Within HSE06, BaSrPd4Sn4 (space group P-1) (remark: doubtful) is found to have a mixing enthalpy with respect to C2/m BaPd$_{2}$Sn$_{2}$ and C2/m SrPd$_{2}$Sn$_{2}$ of 3.661 meV/atom.